DFT results

| formula | system | method | remark | base-10 logarithm of the equilibrium fractional coverage of the intact adsorbate at 250 °C, without reactions |
|---|---|---|---|---|
| a-SiO2 with an OH site density of 4.1 sites/nm² | bis(ethylcyclopentadienyl)ruthenium adsorbed on a full inhibitor layer of (dimethylamino)trimethylsilane (bound by SiMe3(NMe2) + H* → SiC3H9* + C2H7N; 2.8 per nm²), 1.45 nm² cell, gas at 10 Pa | transition-state theory on r2SCAN+rVV10 | not checked against measurements; one patch of a glass that a learned potential made; the slab has a lower form; with estimated vibrations | -8.9 |